Computed values

BaNb2F6 (P-31m) | optPBE-vdW | highest Γ-point phonon frequency of the simulation cell: 490.4 1/cm
Ti6Nb2VZn3 (Cmmm), (001) plane strained biaxially by -2.4% | PET-OMat-S (machine-learned potential) | mean atomic volume: 16.2 Å³/atom
Mg2GeSe4 (Fd-3m) | r2SCAN | E_form: -0.87 eV per atom
TiSi3C4 (P-4m2) | r2SCAN | E_form: -0.27 eV per atom
InGa4As5 (Imm2) | r2SCAN | electron band mass: 0.04 m0
delafossite LaCuO2 (R-3m), +1% uniaxial strain along [11-20] | HSE06 | softest optical mode frequency at q = 0 (negative if unstable): 114.6 1/cm
TeSe7O18 (R3) | r2SCAN+D3(BJ) | highest Γ-point phonon frequency of the simulation cell: 875.8 1/cm | E_mix (ref. Te4O9 and Se4O9, both R-3): -44.02 meV atom⁻¹
TiTaSi2 (P2/m), with the lattice vectors of TiTaAl2 | PBEsol | density of states within about 0.2 eV of the Fermi energy: 0.811 states/eV per atom | avg. Fermi velocity v_F: 4.068 10⁵ m/s